First-principles data

formula	case	method	remark	ε⊥(0) relative to c at fixed strain	static k value along c at fixed strain
wurtzite ZnO alloyed with Na and Al at 25% and 25% of the cation sites, respectively	no applied stress, one SQS realization with cell contents Zn24Na12Al12O48	DFT-r2SCAN	not checked against measurements	8.50	8.72
wurtzite GaN alloyed with Mg and Ti at 16.7% and 16.7% of the cation sites, respectively	(0001)-oriented film at +2% biaxial strain, single Ga32Mg8Ti8N48 special quasirandom structure	DFT-PBEsol	not checked against measurements	12.12	14.29
wurtzite GaN alloyed with Ca and Ge at 12.5% and 12.5% of the cation sites, respectively	no applied stress, one SQS realization with cell contents Ga36Ca6Ge6N48	DFT-PBEsol	not checked against measurements	11.10	11.95
wurtzite GaN alloyed with Be and Hf at 16.7% and 16.7% of the cation sites, respectively	no applied stress, one SQS realization with cell contents Ga32Be8Hf8N48	r²SCAN+rVV10	not checked against measurements	11.01	14.47
wurtzite GaN alloyed with Li and Ta at 16.7% and 16.7% of the cation sites, respectively	no applied stress, one SQS realization with cell contents Ga32Li8Ta8N48	r²SCAN+rVV10	not checked against measurements	12.20	16.77
cadmium-doped wurtzite ZnO (25% of cation sites)	(0001)-oriented film at -3% biaxial strain, single Zn36Cd12O48 special quasirandom structure	r²SCAN+rVV10	not checked against measurements	9.50	10.02